First-principles data

InAlTe2(11-20) surface in R3m, rhombohedral, 6.1 Å thick film by BEEF-vdW -> theoretical smallest direct gap 0.775 eV
Ga3AlN4(11-20) surface in R3m, rhombohedral, 6.3 Å thick film by HSEsol+SOC -> conduction band minimum below the vacuum level 3.50 eV
Fe3Al2(010) surface in Fdd2, orthorhombic, 9.2 Å thick film by HSE06 -> near-Fermi-level density of states (DOS, window half-width ≈ 0.2 eV) 0.326 states/eV per atom, spin polarisation of the electronic states near the Fermi level -12.34 %, largest local spin magnetic moment μ_spin 2.940 μB
V2CuAl in P4/mmm, tetragonal, point defect Ni_{Cu}, on 1 of 8 sublattice sites by BEEF-vdW -> substitutional energy -0.50 eV
MnNi5Sb in P4/mmm, tetragonal, point defect Sb_{Ni}⁰ (12-fold site), 28 atoms per supercell by PBEsol+DMFT -> maximum long-time d-shell magnetic moment in the paramagnetic phase 3.423 μB, max. instantaneous d moment 3.596 μB
InSnSe3, point defect v_{Sn}⁰ in a sheet, 30 atoms per supercell by r2SCAN -> electron work function 5.95 eV
YSc2N(11-20) surface in R-3m, rhombohedral, 8.1 Å thick film by r²SCAN+D3(BJ)+SOC -> theoretical bandgap 0.00 eV
Ti8GaC4 in C2/m, Sc substituting for Ti (site 2 of 2), 1 in 16 by r²SCAN+rVV10 -> near-Fermi-level density of states (DOS, window half-width ≈ 0.4 eV) 0.557 states/eV per atom
HfZrN(11-20) surface in P3m1, trigonal, 8.1 Å thick film by PET-OMat-S (machine-learned potential) -> surface formation energy 1.92 J m-2
HfZr5RuS in P1, triclinic by r2SCAN -> formation energy -0.53 eV atom⁻¹
NiBF5 in C2/c, monoclinic by RS-DDH (remark: not the ground state) -> theoretical widest band gap in the vicinity of the Fermi level 8.240 eV, theoretical energy gap between occupied and unoccupied states 8.240 eV, largest local spin magnetic moment μ_spin 1.815 μB
In2AlNP2 in Imm2, orthorhombic by MACE-MPA-0 (machine-learned potential) -> Hill shear modulus 30.18 GPa, VRH Young's modulus 81.19 GPa, Hill-averaged Poisson ratio 0.345, estimated Vickers hardness (empirical correlation) 4.557 GPa, polycrystalline P-wave velocity 5.251 km/s, polycrystalline transverse sound velocity 2.552 km/s
CrAsSe in P213, cubic, point defect H_{i}⁰, 24-atom cell, chemical potentials of the pure elements by r2SCAN -> energy of formation 1.09 eV
Mg4IrCu(101) surface in P4/mmm, tetragonal, 9.1 Å thick film by HSE06 -> near-Fermi-level density of states (DOS, window half-width ≈ 0.2 eV) 0.262 states/eV per atom
Sr2Cu3O5 in Cmmm, orthorhombic, point defect Li_{Cu} (site 1 of 2), on 1 of 12 sublattice sites by PBEsol -> near-Fermi-level density of states (DOS, window half-width ≈ 0.4 eV) 0.245 states/eV per atom
Ta3NbMn2, (110)-cut slab, ~9 Å slab cut parallel to {110} of the cubic parent structure, with Ti occupying the outermost Mn sites by PBEsol -> mean nearest-neighbour (NN) spacing 2.652 Å, thickness between the outermost atoms 6.771 Å, distance from a substituted site to the nearest host atom in the film 2.683 Å